First-principles data

LAK on r2SCAN geometries predicts that an H on metal at interstitial H (charge -1) in amorphous InGaZnO_x (In/Ga/Zn molar ratio 5/1/3) (remark: such values missed their lab check, which had only other elements; a learned potential made the glass; some sites include a lasting rearrangement of the glass; most sites probably have a lower form) has a mean magnitude of the ²H quadrupolar coupling constant C_Q over 16 sites of 0.054 MHz, a ²H nuclear quadrupole coupling constant C_Q (absolute value, minimum over 16 sites) of 0.023 MHz, a ²H quadrupole coupling e²qQ/h (C_Q), largest magnitude among 16 sites of 0.098 MHz, a 1σ width of the distribution of ²H quadrupolar coupling (C_Q) magnitudes over 16 sites of 0.023 MHz, a size of the quadrupole coupling C_Q of ²H (mean over the 4 sites where it's bonded to 2 In) of 0.044 MHz and a size of the quadrupole coupling C_Q of ²H (mean over the 5 sites where it's bonded to 1 In and 1 Zn) of 0.062 MHz.

HSE06 on r2SCAN geometries predicts that a hydroxyl's H at interstitial H (charge +1) in low-density amorphous InGaZnO₄ (4.75 g/cm³) (remark: such values missed their lab check, which had only other elements; a learned potential made the glass; some sites aren't minima in HSE06; some sites include a lasting rearrangement of the glass) has a magnitude of the ²H NQCC C_Q, 3-site average for O–H groups bound through O to 2 In and 1 Ga of 0.238 MHz, a magnitude of the ²H NQCC C_Q, 3-site average for O–H groups bound through O to 2 In and 1 Zn of 0.281 MHz, a size of the quadrupole coupling C_Q of ²H (mean over the 3 sites where its O is bonded to 3 In) of 0.246 MHz, a magnitude of the ²H NQCC C_Q, 3-site average for O–H groups bound through O to 1 In and 1 Ga of 0.282 MHz, a size of the quadrupole coupling C_Q of ²H (mean over the 3 sites where its O is bonded to 1 In, 1 Ga and 1 Zn) of 0.258 MHz and a magnitude of the ²H NQCC C_Q, 7-site average for O–H groups bound through O to 1 In and 2 Zn of 0.241 MHz.

HSE06 on r2SCAN geometries predicts that a hydroxyl's H at interstitial H (charge +1) in In-Ga-O in the amorphous phase (In:Ga at. ratio 1:1) (remark: such values missed their lab check, which had only other elements; a learned potential made the glass; some sites include a lasting rearrangement of the glass) has a size of the quadrupole coupling C_Q of ²H (mean over the 3 sites where its O is bonded to 3 In) of 0.253 MHz and a magnitude of the ²H NQCC C_Q, 4-site average for O–H groups bound through O to 1 In and 1 Ga of 0.186 MHz.

r²SCAN predicts that an H on metal at interstitial H (charge -1) in In-Zn-O in the amorphous phase (In:Zn at. ratio 5:1) (remark: such values missed their lab check, which had only other elements; a learned potential made the glass; some sites include a lasting rearrangement of the glass; most sites probably have a lower form) has a mean magnitude of the ²H quadrupolar coupling constant C_Q over 8 sites of 0.046 MHz, a ²H nuclear quadrupole coupling constant C_Q (absolute value, minimum over 8 sites) of 0.027 MHz, a ²H quadrupole coupling e²qQ/h (C_Q), largest magnitude among 8 sites of 0.071 MHz and a 1σ width of the distribution of ²H quadrupolar coupling (C_Q) magnitudes over 8 sites of 0.013 MHz.